Calculated properties

When the decomposition of surface-bound CHCCHCHO to surface-bound CHCHCCH and oxygen adatom on Rh(100) is calculated with rev-vdW-DF2 (remark: not checked against measurements), the reaction energy (each species adsorbed separately) is -0.06 eV.